PBE gives MnNiO2 (P4/mmm) (remark: not the ground state) a heat of formation of -0.96 eV atom⁻¹.

r²SCAN predicts that Mg4SnGeSi2N8 (P1) has a heat of formation of -0.97 eV atom⁻¹.

SevenNet-l3i5 (machine-learned potential) gives TiSiN2O (Cc) a heat of formation of -1.75 eV atom⁻¹.

SevenNet-0 (machine-learned potential) predicts that Li2BaSrF6 (P4/mmm) has a heat of formation of -3.45 eV atom⁻¹.

PET-OMat-S (machine-learned potential) gives Ag4In3Sn (Pmm2) a heat of formation of -0.02 eV atom⁻¹.

PBE gives PtMo3Te2Se6 (Pm) (remark: doubtful: it includes the strain energy of another functional's geometry) a heat of formation of -0.38 eV atom⁻¹.

revTPSS predicts that PdSbSe (P213) (remark: doubtful: it includes the strain energy of another functional's geometry) has a heat of formation of -0.40 eV atom⁻¹.

r²SCAN gives ScBi3O4Se2 (Amm2) (remark: doubtful: it includes the strain energy of another functional's geometry) a heat of formation of -1.56 eV atom⁻¹.

PBE+D3(BJ) predicts that a two-dimensional structure of ReMoS2Se2 (C2/m) (1-layer slab) has a heat of formation of -0.46 eV atom⁻¹.

rVV10 gives BiSb5Se3Te6 (Cm) a heat of formation of -0.20 eV atom⁻¹.

MACE-MPA-0 (machine-learned potential) predicts that Zr2GeSi3N8 (C2/m) has a heat of formation of -0.69 eV atom⁻¹.

BLYP gives Ti2TaGe3 (P2/c) a heat of formation of -0.09 eV atom⁻¹.